DFT results

La8RhAl2 (space group Immm) by r2SCAN meta-GGA → permittivity at 633 nm (ε1) -9.0, permittivity at 633 nm (ε2) 24
Ba3PdAu (space group Amm2) by r2SCAN meta-GGA → permittivity at 633 nm (ε1) -2.7, permittivity at 633 nm (ε2) 9.0
ordered Ba0.5Sr0.5As3 (space group Cm) by r²SCAN+rVV10 → permittivity at 633 nm (ε1) 15, permittivity at 633 nm (ε2) 6.1
Sc3Mg13 (space group Amm2) by r2SCAN meta-GGA → permittivity at 633 nm (ε1) -14, permittivity at 633 nm (ε2) 17
BaCa6Mg6 (space group Immm) by r2SCAN meta-GGA → permittivity at 633 nm (ε1) -9.1, permittivity at 633 nm (ε2) 4.9
GaBi (space group P4/nmm) by r²SCAN+rVV10 → permittivity at 633 nm (ε1) -9.0, permittivity at 633 nm (ε2) 27
Ni6Be5B (space group Cmmm) by r2SCAN meta-GGA → permittivity at 633 nm (ε1) -4.1, permittivity at 633 nm (ε2) 15
RuAl6 (space group Cmcm) by r2SCAN meta-GGA → permittivity at 633 nm (ε1) 8.4, permittivity at 633 nm (ε2) 35
BaMg6Zn2 (space group P4/mmm) by r2SCAN meta-GGA → permittivity at 633 nm (ε1) -16, permittivity at 633 nm (ε2) 18
Rh2PtSb (space group Immm) by r2SCAN meta-GGA → permittivity at 633 nm (ε1) -6.3, permittivity at 633 nm (ε2) 26
AlB2-type GdB2 by r2SCAN meta-GGA → permittivity at 633 nm (ε1) 6.6, permittivity at 633 nm (ε2) 11
CaRhP (space group I41md) by r2SCAN meta-GGA → permittivity at 633 nm (ε1) -3.3, permittivity at 633 nm (ε2) 16
FeCo (space group Imma) by r2SCAN meta-GGA → permittivity at 633 nm (ε1) -0.72, permittivity at 633 nm (ε2) 16
TiTa6W2 (space group C2/m) by r2SCAN meta-GGA → permittivity at 633 nm (ε1) -2.2, permittivity at 633 nm (ε2) 15
Ag3BrCl3 (space group P2_1/m) by r²SCAN+rVV10 → permittivity at 633 nm (ε1) 0.82, permittivity at 633 nm (ε2) 0.48
HfAuZn (space group P6_3/mmc) by r2SCAN meta-GGA → permittivity at 633 nm (ε1) 2.6, permittivity at 633 nm (ε2) 18
YPd4As2 (space group P4_2/mnm) by r2SCAN meta-GGA → permittivity at 633 nm (ε1) -5.9, permittivity at 633 nm (ε2) 16
HfNb4Sb4 (space group I4/m) by r2SCAN meta-GGA → permittivity at 633 nm (ε1) 4.3, permittivity at 633 nm (ε2) 20
Y4GaTe2S (space group P2/m) by r²SCAN+rVV10 → permittivity at 633 nm (ε1) 2.5, permittivity at 633 nm (ε2) 8.0
ScRhCu2 (space group I4/mmm) by r2SCAN meta-GGA → permittivity at 633 nm (ε1) 6.2, permittivity at 633 nm (ε2) 22
Ba2PdPtCu6 (space group R-3m) by r2SCAN meta-GGA → permittivity at 633 nm (ε1) -8.2, permittivity at 633 nm (ε2) 20
Sc2Au8Zn (space group Immm) by r2SCAN meta-GGA → permittivity at 633 nm (ε1) -7.4, permittivity at 633 nm (ε2) 16
La2PtSi (space group P2_1/m) by r2SCAN meta-GGA → permittivity at 633 nm (ε1) 0.08, permittivity at 633 nm (ε2) 16
Mg6Rh5Ga (space group Immm) by r2SCAN meta-GGA → permittivity at 633 nm (ε1) -12, permittivity at 633 nm (ε2) 19